Calculations on a surface Pt atom (bonded to H and 9 Pt; 0.1 Å above the adsorbate-free surface's top heavy atom) beside the adsorbed product of the step NH2* → NH* + H* (earlier: NH2 is adsorbed alone) on pristine platinum (111) substrate (coverage 0.94 per nm²) with PBEsol ΔSCF on r²SCAN+rVV10 geometries (remark: the program warned about the relaxation's electronic state; the product may have lower forms) yield an E_B(Pt 4f7/2) (E_F = 0, calibrated to one experimental line) of 71.48 eV and a Pt 4f7/2 relative binding energy (substrate line set to zero) of 0.42 eV.